{"formula": "Ni2Ru5Si4", "sg": "P3m1", "xc": "PET-OMat-S (machine-learned potential)", "min. optical phonon freq. at Γ (imag. as negative) [1/cm]": 60.27}
{"formula": "AlIn2YP4", "sg": "I4/mmm", "xc": "PET-MAD-S 1.6 (machine-learned potential)", "min. optical phonon freq. at Γ (imag. as negative) [1/cm]": -180.4}
{"formula": "Ga4CdO7", "sg": "C2/c", "xc": "MACE-MPA-0 (machine-learned potential)", "min. optical phonon freq. at Γ (imag. as negative) [1/cm]": 75.28}
{"formula": "GaPdY", "sg": "P-62m", "xc": "PET-MAD-S 1.6 (machine-learned potential)", "min. optical phonon freq. at Γ (imag. as negative) [1/cm]": 86.42}
{"formula": "Lu2Ge2O7", "sg": "P43212", "xc": "DFT (PBEsol)", "min. optical phonon freq. at Γ (imag. as negative) [1/cm]": 57.52, "average high-frequency dielectric constant": 3.877, "orientationally averaged refractive index in the long-wavelength limit": 1.969, "double refraction (ne − no)": -0.008}
{"formula": "InFe3", "sg": "Fm-3m", "xc": "DFT (PBEsol)", "min. optical phonon freq. at Γ (imag. as negative) [1/cm]": 173.9}
{"formula": "C12O12Ru4S4", "sg": "I-43m", "xc": "rVV10", "min. optical phonon freq. at Γ (imag. as negative) [1/cm]": 66.29}
{"formula": "Bi2Ni2Pd2Zr3As2", "sg": "Pm", "xc": "PET-OMat-S (machine-learned potential)", "min. optical phonon freq. at Γ (imag. as negative) [1/cm]": 57.56}
{"formula": "SnNi6Mn", "sg": "P4/mmm", "xc": "SevenNet-l3i5 (machine-learned potential)", "min. optical phonon freq. at Γ (imag. as negative) [1/cm]": 100.4}
{"formula": "MoSc6O12", "sg": "R-3", "xc": "PET-OMAD-S (machine-learned potential)", "min. optical phonon freq. at Γ (imag. as negative) [1/cm]": 122.7}
{"formula": "ordered Cd0.4Zn0.6S0.4Te0.6", "sg": "R3m", "xc": "Stillinger-Weber (force field)", "min. optical phonon freq. at Γ (imag. as negative) [1/cm]": 36.53}
{"formula": "GeZr3O8", "sg": "P-4m2", "xc": "MACE-MPA-0 (machine-learned potential)", "min. optical phonon freq. at Γ (imag. as negative) [1/cm]": -136.7}